Formula; Symmetry; Case; Theory; Remark; Result
AgHg₂InS₄; I4̄2m, no. 121; free carriers (electrons); HSE06 + SOC; -; "S (900 K, doping 1e+18 cm⁻³) -362 μV K⁻¹; S (900 K, doping 1e+19 cm⁻³) -183 μV K⁻¹; S (900 K, doping 1e+20 cm⁻³) -66 μV K⁻¹"
BaMg₃Sn₂; C2/m, no. 12; p-type carriers; r2SCAN + SOC; The undoped crystal's own electrons and holes change the coefficient by 10 μV/K or more up to 10²¹ per cm³ at 300 K, up to 10²¹ at 600 K and up to 10²¹ at 900 K, and the second set's often at heavier doping and lower temperature too. Those values hang on the overlap, and on giving electrons and holes the same relaxation time. r2SCAN can close a real gap. HSE06 gives these bands no gap; "S (900 K, doping 1e+18 cm⁻³) 19 μV K⁻¹; S (900 K, doping 1e+19 cm⁻³) 19 μV K⁻¹; S (900 K, doping 1e+20 cm⁻³) 20 μV K⁻¹; S (900 K, doping 1e+21 cm⁻³) 27 μV K⁻¹"
CdGa₄Sb₄S; R3m, no. 160; p-type carriers; r2SCAN + SOC; The undoped crystal's own electrons and holes change the coefficient by 10 μV/K or more up to 10¹⁸ per cm³ at 600 K and up to 10¹⁹ at 900 K, and the second set's often at heavier doping and lower temperature too. Those values, of which some even have their sign reversed, hang on the gap, and on giving electrons and holes the same relaxation time. r2SCAN usually makes a gap too narrow. HSE06 gives these bands a gap of 0.55 eV; "S (900 K, doping 1e+18 cm⁻³) -40 μV K⁻¹; S (900 K, doping 1e+19 cm⁻³) 203 μV K⁻¹; S (900 K, doping 1e+20 cm⁻³) 135 μV K⁻¹"
Rb₂BeF₄; Pnma, no. 62; free carriers (electrons); r2SCAN + SOC; -; "S (900 K, doping 1e+18 cm⁻³) -550 μV K⁻¹; S (900 K, doping 1e+19 cm⁻³) -353 μV K⁻¹; S (900 K, doping 1e+20 cm⁻³) -169 μV K⁻¹"
Cu₂CdSiSe₂S₂; C2, no. 5; free carriers (electrons); r2SCAN + SOC; -; "S (900 K, doping 1e+18 cm⁻³) -415 μV K⁻¹; S (900 K, doping 1e+19 cm⁻³) -228 μV K⁻¹; S (900 K, doping 1e+20 cm⁻³) -94 μV K⁻¹"
Sr3SnSe4; Pmm2; electrons; HSE06 + SOC; -; "S (900 K, doping 1e+18 cm⁻³) -488 μV K⁻¹; S (900 K, doping 1e+19 cm⁻³) -298 μV K⁻¹; S (900 K, doping 1e+20 cm⁻³) -120 μV K⁻¹"
antiperovskite Sc₃InC; -; p-type carriers; HSE06 + SOC; -; "S (900 K, doping 1e+18 cm⁻³) -13 μV K⁻¹; S (900 K, doping 1e+19 cm⁻³) -11 μV K⁻¹; S (900 K, doping 1e+20 cm⁻³) 12 μV K⁻¹; S (900 K, doping 1e+21 cm⁻³) 93 μV K⁻¹"
HfZrTiNi₂Pd₂As₄; Pm, no. 6; free carriers (electrons); r2SCAN + SOC; The undoped crystal's own electrons and holes change the coefficient by 10 μV/K or more up to 10²⁰ per cm³ at 300 K, up to 10²¹ at 600 K and up to 10²¹ at 900 K, and the second set's often at heavier doping and lower temperature too. Those values hang on the overlap, and on giving electrons and holes the same relaxation time. r2SCAN can close a real gap. HSE06 gives these bands no gap; "S (900 K, doping 1e+18 cm⁻³) -6 μV K⁻¹; S (900 K, doping 1e+19 cm⁻³) -6 μV K⁻¹; S (900 K, doping 1e+20 cm⁻³) -11 μV K⁻¹; S (900 K, doping 1e+21 cm⁻³) -51 μV K⁻¹"
CaZn₃O₄; Amm2, no. 38; free carriers (electrons); HSE06 + SOC; -; "S (900 K, doping 1e+18 cm⁻³) -478 μV K⁻¹; S (900 K, doping 1e+19 cm⁻³) -283 μV K⁻¹; S (900 K, doping 1e+20 cm⁻³) -115 μV K⁻¹"
BaAg₂SnSe₄; I222, no. 23; free carriers (electrons); HSE06 + SOC; -; "S (900 K, doping 1e+18 cm⁻³) -492 μV K⁻¹; S (900 K, doping 1e+19 cm⁻³) -314 μV K⁻¹; S (900 K, doping 1e+20 cm⁻³) -161 μV K⁻¹; S (900 K, doping 1e+21 cm⁻³) -82 μV K⁻¹"
BaB12H12; P31c; electrons; HSE06 + SOC; -; "S (900 K, doping 1e+18 cm⁻³) -767 μV K⁻¹; S (900 K, doping 1e+19 cm⁻³) -569 μV K⁻¹; S (900 K, doping 1e+20 cm⁻³) -374 μV K⁻¹; S (900 K, doping 1e+21 cm⁻³) -196 μV K⁻¹"
BaIr₂B₂; I4/mmm, no. 139; p-type carriers; r2SCAN + SOC; The undoped crystal's own electrons and holes change the coefficient by 10 μV/K or more up to 10²¹ per cm³ at 300 K, up to 10²¹ at 600 K and up to 10²¹ at 900 K, and the second set's often at heavier doping and lower temperature too. Those values hang on the overlap, and on giving electrons and holes the same relaxation time. r2SCAN can close a real gap. HSE06 gives these bands no gap; "S (900 K, doping 1e+18 cm⁻³) 10 μV K⁻¹; S (900 K, doping 1e+19 cm⁻³) 10 μV K⁻¹; S (900 K, doping 1e+20 cm⁻³) 11 μV K⁻¹; S (900 K, doping 1e+21 cm⁻³) 13 μV K⁻¹"
Sn₄SeS₃; Pm, no. 6; free carriers (electrons); r2SCAN + SOC; The undoped crystal's own electrons and holes change the coefficient by 10 μV/K or more up to 10¹⁸ per cm³ at 900 K, and the second set's often at heavier doping and lower temperature too. Those values hang on the gap, and on giving electrons and holes the same relaxation time. r2SCAN usually makes a gap too narrow. HSE06 gives these bands a gap of 0.99 eV; "S (900 K, doping 1e+18 cm⁻³) -516 μV K⁻¹; S (900 K, doping 1e+19 cm⁻³) -402 μV K⁻¹; S (900 K, doping 1e+20 cm⁻³) -232 μV K⁻¹; S (900 K, doping 1e+21 cm⁻³) -114 μV K⁻¹"
Na₃BS₃; C2/c, no. 15; p-type carriers; HSE06 + SOC; -; "S (900 K, doping 1e+18 cm⁻³) 810 μV K⁻¹; S (900 K, doping 1e+19 cm⁻³) 611 μV K⁻¹; S (900 K, doping 1e+20 cm⁻³) 413 μV K⁻¹; S (900 K, doping 1e+21 cm⁻³) 213 μV K⁻¹"
Sr₂As₆O₁₁; P1, no. 1; p-type carriers; r2SCAN + SOC; -; "S (900 K, doping 1e+18 cm⁻³) 740 μV K⁻¹; S (900 K, doping 1e+19 cm⁻³) 541 μV K⁻¹; S (900 K, doping 1e+20 cm⁻³) 343 μV K⁻¹; S (900 K, doping 1e+21 cm⁻³) 148 μV K⁻¹"
KCa₄(BO₃)₃; Ama2, no. 40; p-type carriers; HSE06 + SOC; The holes are so heavy that they may hop rather than move in bands, which the calculation assumes; "S (900 K, doping 1e+18 cm⁻³) 766 μV K⁻¹; S (900 K, doping 1e+19 cm⁻³) 567 μV K⁻¹; S (900 K, doping 1e+20 cm⁻³) 368 μV K⁻¹; S (900 K, doping 1e+21 cm⁻³) 166 μV K⁻¹"
Bi₂Ga₄O₉; Pbam, no. 55; free carriers (electrons); HSE06 + SOC; -; "S (900 K, doping 1e+18 cm⁻³) -626 μV K⁻¹; S (900 K, doping 1e+19 cm⁻³) -428 μV K⁻¹; S (900 K, doping 1e+20 cm⁻³) -239 μV K⁻¹; S (900 K, doping 1e+21 cm⁻³) -89 μV K⁻¹"
1T-HfS2; P-3m1; holes; HSE06 + SOC; -; "S (900 K, doping 1e+18 cm⁻³) 702 μV K⁻¹; S (900 K, doping 1e+19 cm⁻³) 504 μV K⁻¹; S (900 K, doping 1e+20 cm⁻³) 308 μV K⁻¹; S (900 K, doping 1e+21 cm⁻³) 133 μV K⁻¹"
NbSbO4; Pnna; holes; HSE06 + SOC; -; "S (900 K, doping 1e+18 cm⁻³) 763 μV K⁻¹; S (900 K, doping 1e+19 cm⁻³) 565 μV K⁻¹; S (900 K, doping 1e+20 cm⁻³) 366 μV K⁻¹; S (900 K, doping 1e+21 cm⁻³) 168 μV K⁻¹"
Ag2Te2O7; Imma; electrons; HSE06 + SOC; -; "S (900 K, doping 1e+18 cm⁻³) -346 μV K⁻¹; S (900 K, doping 1e+19 cm⁻³) -319 μV K⁻¹; S (900 K, doping 1e+20 cm⁻³) -162 μV K⁻¹"
half-Heusler ErAuSn; F4̄3m, no. 216; p-type carriers; r2SCAN + SOC; The undoped crystal's own electrons and holes change the coefficient by 10 μV/K or more up to 10²⁰ per cm³ at 300 K, up to 10²⁰ at 600 K and up to 10²⁰ at 900 K, and the second set's often at heavier doping and lower temperature too. Those values, of which some even have their sign reversed, hang on the overlap, and on giving electrons and holes the same relaxation time. r2SCAN can close a real gap. In the DFT code and without spin-orbit coupling, HSE06 gives these bands a gap of 0.20 eV; "S (900 K, doping 1e+18 cm⁻³) -41 μV K⁻¹; S (900 K, doping 1e+19 cm⁻³) -36 μV K⁻¹; S (900 K, doping 1e+20 cm⁻³) 13 μV K⁻¹; S (900 K, doping 1e+21 cm⁻³) 69 μV K⁻¹"
KCdCl₃; Pnma, no. 62; p-type carriers; r2SCAN + SOC; -; "S (900 K, doping 1e+18 cm⁻³) 835 μV K⁻¹; S (900 K, doping 1e+19 cm⁻³) 636 μV K⁻¹; S (900 K, doping 1e+20 cm⁻³) 438 μV K⁻¹; S (900 K, doping 1e+21 cm⁻³) 240 μV K⁻¹"
CsPO₃; Pnma, no. 62; free carriers (electrons); r2SCAN + SOC; -; "S (900 K, doping 1e+18 cm⁻³) -543 μV K⁻¹; S (900 K, doping 1e+19 cm⁻³) -346 μV K⁻¹; S (900 K, doping 1e+20 cm⁻³) -163 μV K⁻¹"
Ba₃SrCa₂W₂O₁₂; P1, no. 1; free carriers (electrons); HSE06 + SOC; -; "S (900 K, doping 1e+18 cm⁻³) -734 μV K⁻¹; S (900 K, doping 1e+19 cm⁻³) -536 μV K⁻¹; S (900 K, doping 1e+20 cm⁻³) -338 μV K⁻¹; S (900 K, doping 1e+21 cm⁻³) -146 μV K⁻¹"